Simulation summary

PET-OMAD-S (machine-learned potential) run on BaSeO3 in P21/m, (010) surface plane, 5.6 Å thick film finished: surface energy γ = 0.4 J/m^2
GGA-PBE run on Y2ScNbO7 (yttrium scandium niobium oxide) in Cm, (010) surface plane, 4.8 Å thick film finished: surface energy γ = 1.2 J/m^2
GGA-PBE run on PtPdSe4 (platinum palladium selenide) in P21/c, (010) surface plane, 5.9 Å thick film finished: electron affinity (EA) = 4.2 eV
HSE06@PBE run on NaCaLaI6 (sodium calcium lanthanum iodide) in P312 (remark: doubtful) finished: calculated band-gap energy = 6.1 eV
GFN1-xTB (tight binding) run on NbWS3Se in P3m1, neutral S_W defect, calculated in a cell of 24 atoms finished: DOS within ~0.4 eV of EF = 0.655 states/eV per atom
GGA-PBE run on CoPd intermetallic in R-3m, (11-20) surface plane, 8.0 Å thick film finished: DOS within ~0.2 eV of EF = 1.239 states/eV per atom, DOS spin polarization near EF = -77.56 %, highest spin moment of any atom = 2.033 μ_B
LDA run on As2Si3O9 in P63/m, sheet, 2 layers finished: IP = 6.6 eV
r²SCAN run on tetragonal ZrAl3, (100) surface plane, 8.0 Å thick film (remark: doubtful: it includes the strain energy of another functional's geometry) finished: surface energy γ = 1.8 J/m^2
PBE+D3(BJ) run on ordered Hf0.5Ti0.5Br3Cl in P2 finished: volume per atom = 30 Å³/atom
GGA-PBE run on Ti2NbN3 (titanium niobium nitride) in C2/m finished: ΔEf = -1.5 eV atom⁻¹
r²SCAN run on B1 MgO, (110) surface plane, 22.3 Å thick film finished: calculated lowest direct band-gap energy E_dir = 2.760 eV; vs expt.: bulk MgO (Fm-3m): band gap 7.7 eV (direct, optical)
GGA-PBE run on wurtzite AlN in P63mc, Sn substituting for Al, 1 in 18 finished: total magnetization of the cell = 0.926 μ_B, highest spin moment of any atom = 0.139 μ_B
GGA-PBE run on CsI3 (cesium iodide) in Pnma, (001) surface plane, 10.5 Å thick film finished: surface energy γ = 0.1 J/m^2
PW91 run on ordered W0.5Mo0.5Ge0.5Si1.5 in P4mm, (110) surface plane, 9.2 Å thick film (remark: doubtful: it includes the strain energy of another functional's geometry) finished: surface energy γ = 2.0 J/m^2
GGA-PBE run on CdSnPSb in R3m, (11-20) surface plane, 8.7 Å thick film finished: IP = 4.9 eV
GGA-PBEsol run on NbWTi2O8 (niobium tungsten titanium oxide) in Immm, (001) surface plane, 10.2 Å thick film finished: DOS within ~0.2 eV of EF = 0.666 states/eV per atom
GGA-PBE run on PtCuAl4 intermetallic in R-3m, Si_Al defect (10-fold site), 1/16 substitution finished: DOS within ~0.4 eV of EF = 0.334 states/eV per atom
PET-OMAD-S+D3(BJ) (machine-learned potential) run on ordered Sb2Se1.25S0.25Te1.5 in P1 finished: incompressibility = 48 GPa
r²SCAN run on CoSn2 intermetallic, (101)-oriented film, ~8 Å thick finished: work function φ = 4.4 eV
r²SCAN run on ordered Cd0.5Zn0.5S0.75Te0.25 in P3m1, (11-20) surface plane, 10.1 Å thick film finished: electron affinity (EA) = 3.7 eV
GGA-PBEsol run on Sn2SSe in R-3m (remark: doubtful: the k-points may have missed a band edge, or a crossing of bands) finished: calculated HOMO-LUMO gap = 0.041 eV
MACE-MPA-0 (machine-learned potential) run on zinc-blende AlAs, (110) surface plane, 6.0 Å thick film finished: surface energy γ = 0.6 J/m^2
GGA-PBEsol run on Ni2MnGa intermetallic in I4/mmm, (100) surface plane, 7.5 Å thick film finished: surface energy γ = 2.1 J/m^2
LDA run on quartz-type GeO2, (0001) surface plane, 7.6 Å thick film (remark: doubtful: it includes the strain energy of another functional's geometry) finished: surface energy γ = 0.9 J/m^2